Computed values

r²SCAN+rVV10 predicts that Zn3AlCrN4 (P21/c) has a highest magnetic moment on any atom of 2.53 μB, a magnetic polarization J of 0.00 T and an energy gain of the FM state over the most stable alternative spin configuration of -4 meV per magnetic atom. r²SCAN gives Ni4Co3V9B18N18Cl32 (P3m1) (remark: the magnetic order is undecided) a highest magnetic moment on any atom of 2.63 μB, a magnetic polarization J of 0.08 T and an energy gain of the FM state over the most stable alternative spin configuration of -27 meV per magnetic atom. r²SCAN+U gives LiFe3Mo2O8 (C2/m) a highest magnetic moment on any atom of 3.93 μB, a magnetic polarization J of 0.00 T and an energy gain of the FM state over the most stable alternative spin configuration of -275 meV per magnetic atom. r²SCAN+U+rVV10 gives BiCoGeO5 (Pbam) a highest magnetic moment on any atom of 1.87 μB, a magnetic polarization J of 0.00 T and an energy gain of the FM state over the most stable alternative spin configuration of -5 meV per magnetic atom. r²SCAN+U gives VP2O7 (P21) (remark: the magnetic order is undecided) a highest magnetic moment on any atom of 0.82 μB, a magnetic polarization J of 0.09 T and an energy gain of the FM state over the most stable alternative spin configuration of 0.0 meV per magnetic atom. r²SCAN gives YFePdAs2 (P3m1) a highest magnetic moment on any atom of 3.06 μB, a magnetic polarization J of 0.00 T, an unsigned degree of spin polarisation at E_F of 0.00 % and an energy gain of the FM state over the most stable alternative spin configuration of -133 meV per magnetic atom. r²SCAN predicts that Cu2TiO4 (P2/m) has a highest magnetic moment on any atom of 0.61 μB, a magnetic polarization J of 0.00 T and an energy gain of the FM state over the most stable alternative spin configuration of -26.1 meV per magnetic atom. r²SCAN predicts that Ba2Mn3CuAs3Te (P4/nmm) has a highest magnetic moment on any atom of 3.95 μB, a magnetic polarization J of 0.00 T and an energy gain of the FM state over the most stable alternative spin configuration of -398 meV per magnetic atom.